First-principles data

At the one-shot HSE06 on r2SCAN+rVV10 orbitals and geometries level, a free-standing ZrO2 slab (parent phase: polar orthorhombic Pca21, orientation: (001), cation layers: 6) (polar along c, unpassivated, lateral cell optimized, areas and face polarities as cut) (remark: not checked against measurements; the film left that phase as it relaxed, and what it became depends on the search) shows a surface excess energy per unit area relative to the parent crystal, averaged over both sides of 0.761 J m-2 and a ΔE vs. bulk monoclinic (P21/c) of 273.6 meV per cation.
At the r2SCAN on r2SCAN+rVV10 geometries level, a free-standing HfO2 slab (parent phase: polar orthorhombic Pca21, orientation: (101), cation layers: 7) (polar axis ∥ c, adsorbate-free) (remark: not checked against measurements; includes the effect of the field from its faces' net charge; it may have no barrier to the lower form; only metastable) shows a surface excess energy per unit area relative to the parent crystal, averaged over both sides of 2.066 J m-2 and a ΔE vs. bulk monoclinic (P21/c) of 732.2 meV per cation.